Simulation summary

| formula | symmetry | case | functional | remark | result |
|---|---|---|---|---|---|
| As3Ge3La10 | P31m | neutral H interstitial defect (H_i), 48-atom supercell, referenced to the pure elements | PBEsol | - | formation energy -1.12 eV |
| MnO8Pt3 | - | Sb on the Pt site (Sb_Pt) in a sheet, 1 out of 9 | HISS | doubtful: the cell may not be fully relaxed | theoretical widest gap near the Fermi level 1.236 eV; theoretical gap between filled and empty levels 1.236 eV; largest spin moment on one atom 3.487 μB |
| ruthenia(100) surface | C2/m | 6.9 Å slab | r2SCAN+rVV10 | - | surface energy 1.53 J/m² |
| InPt5 | P-62m | Zn on the Pt site (Zn_Pt) (next to 2 In and 10 Pt), 1 out of 30 | PBEsol | - | density of states within about 0.4 eV of the Fermi level 0.904 states/eV per atom |